Computed values

DFT-r2SCAN gives crednerite MnCuO₂ a ρ of 5.46 g/cm³, a signed distance to the hull of all other phases (positive above) of -12 meV/atom and an E_coh per atom of 4.72 eV per atom. Measurements on it find a density of 5.3 g/cm³ (crednerite).
PBEsol+DMFT at 600 K, paramagnetic predicts that CaCoF4 (P2/c) (double counting: following, kelvin: 600) has a calculated paramagnetic-phase band gap from dynamical mean-field theory of 6.7 eV, a max. long-lived local moment m_z (DMFT, PM phase) of 2.9 μB and a largest instantaneous local magnetic moment along one axis from DMFT of 2.95 μB.
DFT-PBE gives SrCO₃ (strontium carbonate) (Pmmn, no. 59) a ρ of 3.24 g/cm³ and an E_coh per atom of 6.00 eV per atom. Measurements on SrCO3 (strontianite, Pnma) find a density of 3.72 g/cm³.
DFT-r2SCAN predicts that Nb₂AcYO₈ (I4̄, no. 82) has a total magnetic moment per atom of 0.0 μB/atom.